At the DFT-r2SCAN level, ordered Hf0.5Zr0.5V2 (F222) shows a bulk modulus B of 114 GPa.

At the DFT-r2SCAN level, Al (P4132) shows a density of states at the Fermi level of 0.39 per eV per atom.

According to r2SCAN+rVV10, C4H12CoN2O6S2 (P21/c) has a ∂Eg/∂p of -11.8 meV/GPa, a computed volumetric deformation potential of the energy gap of 0.26 eV, a computed direct-gap volume deformation potential aV of 0.40 eV, a d ln μ/d ln V of the magnetic moment μ of 0.00 and a bulk modulus −V(∂P/∂V) of 21.8 GPa.

At the DFT-r2SCAN level, Zr4InBiN2 (P-6m2) shows an unsigned quadrupole coupling constant (QCC) of Bi of 391 MHz, a highest-frequency Bi NQR line of 65.2 MHz, an electric field gradient Vzz at N of -0.22 ×10²¹ V/m², a quadrupole asymmetry parameter for nitrogen of 0.00, an unsigned quadrupole coupling constant (QCC) of N of 0.110 MHz and a highest-frequency N NQR line of 0.082 MHz.

At the r2SCAN + SOC level, BiK3S3 (P213) shows a valence-band spin splitting of 32 meV, a SOC-induced conduction-band spin splitting of 0.00 meV and a SOC-induced spin-splitting parameter α (conduction band) of 0.08 eV Å.

At the r2SCAN+rVV10 level, K2BaSbF (P4/mmm) shows a first-neighbor distance r(K–F) of 2.59 Å, a first-neighbor distance r(Ba–F) of 2.78 Å and a first-neighbor distance r(Ba–Sb) of 3.66 Å.

According to DFT-HSE06, CaHfO3 (calcium hafnate) (P4/mbm) has a computed direct band gap of 5.27 eV, a computed band-gap energy (incl. SOC) of 5.16 eV and a computed spin-orbit-corrected direct band-gap energy of 5.16 eV.

According to DFT-r2SCAN, AgBa8 (I4/mmm) has a density of states at the Fermi level of 0.75 per eV per atom.

At the DFT-r2SCAN level, Pd2BiNaF8 (I422) shows an unsigned quadrupole coupling constant (QCC) of Bi of 74.3 MHz, a highest-frequency Bi NQR line of 12.4 MHz, an electric field gradient Vzz at F of 12.7 ×10²¹ V/m² and a quadrupole asymmetry parameter for fluorine of 0.46.

At the r2SCAN shifted to the HSE06 gap level, RuTlCs2OF5 (I4mm) shows a RI (long-wavelength limit) of 1.74, an ε∞ of 3.01, a n(589 nm) of 1.77, a long-wavelength refractive-index anisotropy of 0.132, a birefringence at 589 nm of 0.146 and a Vd of 33.

At the DFT-r2SCAN level, In2AuLa6 (P-62m) (remark: metallic, and in good metals electrons carry most of the heat) shows a Pugh ratio (K/G) of 2.25, a longitudinal speed of sound of 2.85 km/s, a transverse sound velocity of 1.51 km/s, an average sound velocity of 1.68 km/s, a θD of 157 K and a lower limit of lattice thermal conductivity of 0.32 W m⁻¹ K⁻¹.

According to r2SCAN + SOC, Ag2Al2SnS6 (C2/m) has a r²SCAN energy gap with spin-orbit interaction of 1.90 eV.

According to DFT-HSE06, FeRbCs2Cl6 (Fm-3m) has a computed direct band gap of 3.41 eV.

At the DFT-r2SCAN level, Ba4LaSn3O12 (Im-3m) shows a bulk modulus B of 134 GPa.

According to DFT-r2SCAN, InAgIrMg (F-43m) (remark: metallic, and in good metals electrons carry most of the heat) has a κe (Wiedemann–Franz, 300 K) of 86 W m⁻¹ K⁻¹, a Pugh ratio (K/G) of 3.79, a longitudinal speed of sound of 4.02 km/s, a transverse sound velocity of 1.78 km/s, an average sound velocity of 2.00 km/s, a θD of 232 K and a lower limit of lattice thermal conductivity of 0.64 W m⁻¹ K⁻¹.

At the DFT-r2SCAN level, CeTcSi (Pnma) shows an interband ε2 at 0.5 eV of 46, an interband ε2 at 0.75 eV of 39, an interband ε2 at 1 eV of 40, an interband ε2 at 1.25 eV of 40, an interband ε2 at 1.5 eV of 39 and an interband ε2 at 2 eV of 24.

At the DFT-r2SCAN level, MnVTa2 (P4/mmm) shows a wavelength of the reflectance dip of 620 nm and a R_min at the reflectivity dip of 52 %.

At the r2SCAN+rVV10 level, MgSrSb2 (Pnma) shows a solar-weighted absorptance of an optically thick sample of 59 %, a T_lum (film thickness 10 nm) of 49 %, a width of the hyperbolic region of 0.00 eV and an avg. Im ε_inter for λ from 800 to 2500 nm of 15.

At the DFT-HSE06 level, NpTiI6 (P-31m) shows a computed band gap of 1.9 eV.

At the DFT-r2SCAN level, La7GeN5 (Cmcm) shows a density of states at the Fermi level of 0.31 per eV per atom.

At the DFT-HSE06 level, TiSmNaO4 (P4/nmm) (remark: 4f levels left out) shows a computed band gap of 4.3 eV.

According to DFT-r2SCAN, AuCa3 (Cmcm) has an Au 5d electron count per atom (filled states) of 9.9 and an occupied Au 5d band center relative to the Fermi level of -4.86 eV.

According to r2SCAN+rVV10, Ga2Mg2Te5 (P-3m1) has a ΔE_hull of 26 meV/atom, an E_coh of 3.12 eV per atom, a ρ_calc of 5.14 g/cm3 and a SOC-corrected formation energy of -0.640 eV per atom.

At the r2SCAN+rVV10 level, PaYSe4 (C2/m) shows a ΔEf of -1.8 eV per atom.